Simulation summary

Nb2Ta2TiN5 (I4/mmm, no. 139), neutral V_N (next to 2 Ta and 4 Ti), 50-atom host supercell by DFT (PBEsol) => average outward displacement of the defect's nearest neighbors 0.062 Å, maximum host-atom displacement 0.088 Å